r2SCAN predicts that SmMg2Ga4 (space group Immm) has a density ρ of 5.46 g/cm³, an energy relative to the most stable decomposition products of 4 meV/atom and an electronic DOS g(EF) of 0.33 per eV per atom.